formula, space group, method, elastic Debye temperature [K]
Cd3HgSeTe3, Amm2, DFT (PBEsol), 162.9
ZrAlC2, "P4/mmm, No. 123", hybrid DFT (HSE06), 625.9